Within r2SCAN+U, SrMg2NiF8 (Cmmm) is found to have a net magnetization of 0.00 Bohr magnetons per atom.

Within DFT (r2SCAN), ZrTi4Se8 (R-3m) is found to have a net magnetization of 0.09 Bohr magnetons per atom.

Mg6CrS8 (Fm-3m) was studied in DFT (r2SCAN), where its net magnetization equals 0.16 Bohr magnetons per atom.

manganese hafnium sulfide (Mn2HfS4) (P4_122, no. 91) was studied in DFT (r2SCAN), where its net magnetization equals 0.00 Bohr magnetons per atom.

Within DFT (r2SCAN), MgZr6Fe2 (Immm) is found to have a net magnetization of 0.00 Bohr magnetons per atom.

barium cerium neptunium oxide (Ba3CeNp2O9) (P-3m1, no. 164) was studied in r2SCAN+U, where its net magnetization equals 0.00 Bohr magnetons per atom.

yttrium zinc rhodium oxide (Y2ZnRhO6) (P2_1/c, no. 14) was studied in DFT (r2SCAN), where its net magnetization equals 0.00 Bohr magnetons per atom.

Within DFT (r2SCAN), cobalt tin selenide (Co3Sn2Se2) (R-3m, no. 166) is found to have a net magnetization of 0.14 Bohr magnetons per atom.

Within r2SCAN+rVV10, radium gadolinium silver sulfide (RaGdAgS3) (C2/m, no. 12) is found to have a net magnetization of 0.00 Bohr magnetons per atom.

KCo3Fe(PO4)3 (Pnnm) was studied in r2SCAN+U, where its net magnetization equals 0.35 Bohr magnetons per atom.

Within DFT (r2SCAN), Zr3NiRu2 (P4/mmm) is found to have a net magnetization of 0.00 Bohr magnetons per atom.

sodium uranium sulfide (Na2US3) (C2/m, no. 12) was studied in DFT (r2SCAN), where its net magnetization equals 0.33 Bohr magnetons per atom.